Calculations on a neutral P-on-Ge antisite in Ti4GeC2P [P-6m2] (32-atom cell) with r²SCAN+D3(BJ) yield an electronic density of states near the Fermi level (within about 0.4 eV) of 0.408 states/eV per atom.
With PBEsol, we obtain for a neutral Mn vacancy defect (site 1 of 5) in Mn3Ti [#156] (cell size N_atoms = 36) an electronic density of states near the Fermi level (within about 0.4 eV) of 1.250 states/eV per atom, a DOS spin polarization near EF of 0.47 %, a total spin magnetic moment of the cell of 5.847 Bohr magnetons and a max. atomic spin moment ms of 2.787 Bohr magnetons.
With SOGGA, we obtain for Co-site Na in Co2Ta [#227] (1 out of 16) an electronic density of states near the Fermi level (within about 0.4 eV) of 1.347 states/eV per atom, a total spin magnetic moment of the cell of 0.005 Bohr magnetons and a max. atomic spin moment ms of 0.001 Bohr magnetons.
With LDA, we obtain for a neutral Ni vacancy defect in Ni2BaSi [#194] (cell size N_atoms = 32) an electronic density of states near the Fermi level (within about 0.4 eV) of 0.719 states/eV per atom.
Calculations on NiAs-type aluminum phosphide [#194] with r2SCAN yield an electronic density of states near the Fermi level (within about 0.4 eV) of 0.154 states/eV per atom.
With r2SCAN, we obtain for Cl-site O in NbRb2Cl6 [#225] (1 out of 24) an electronic density of states near the Fermi level (within about 0.4 eV) of 0.691 states/eV per atom.
Calculations on SnZnCu4 [#216] with PBEsol yield an electronic density of states near the Fermi level (within about 0.4 eV) of 0.262 states/eV per atom.
With HSE06, we obtain for Sc-site W (8-fold site) in NiSc3C4 [#71] (1 out of 12) an electronic density of states near the Fermi level (within about 0.4 eV) of 0.213 states/eV per atom.
With LDA, we obtain for Pt substituting for Ir in Mg6IrZn [I4/mmm] (11.1% Pt) an electronic density of states near the Fermi level (within about 0.4 eV) of 0.311 states/eV per atom.
Calculations on a neutral vanadium vacancy defect (next to 5 Al, 4 Co and 5 V) in AlCoV2 [#139] (cell size N_atoms = 32) with EV93 yield an electronic density of states near the Fermi level (within about 0.4 eV) of 0.879 states/eV per atom, a DOS spin polarization near EF of 3.25 % and a max. atomic spin moment ms of 0.578 Bohr magnetons.
Calculations on Rh-site Pd in YbRh2Si2 (ytterbium rhodium silicide) [#139] (1 out of 10) with SG4 yield an electronic density of states near the Fermi level (within about 0.4 eV) of 0.371 states/eV per atom.
Calculations on CrLa3O [#221] with HSE06 yield an electronic density of states near the Fermi level (within about 0.4 eV) of 0.777 states/eV per atom, a DOS spin polarization near EF of 6.79 % and a max. atomic spin moment ms of 4.049 Bohr magnetons.
With PBEsol, we obtain for N substituting for O in Rb2IrO2F4 [C2/m] (1 in 8) an electronic density of states near the Fermi level (within about 0.4 eV) of 0.280 states/eV per atom, a DOS spin polarization near EF of 62.60 %, a total spin magnetic moment of the cell of 3 Bohr magnetons and a max. atomic spin moment ms of 0.337 Bohr magnetons.
With rVV10, we obtain for a neutral Te vacancy defect (site 5 of 10) in Ge4Bi3InTe10 [#6] (cell size N_atoms = 36) an electronic density of states near the Fermi level (within about 0.4 eV) of 0.278 states/eV per atom.
Calculations on ZrMgSb2 [#164] with v2-sregTM yield an electronic density of states near the Fermi level (within about 0.4 eV) of 0.343 states/eV per atom.
Calculations on Sn substituting for Ti (site 2 of 2) in Ti4MnSe8 [R-3m] (1 in 16) with PBEsol (remark: doubtful) yield an electronic density of states near the Fermi level (within about 0.4 eV) of 0.496 states/eV per atom, a DOS spin polarization near EF of 1.26 % and a total spin magnetic moment of the cell of 16.9 Bohr magnetons.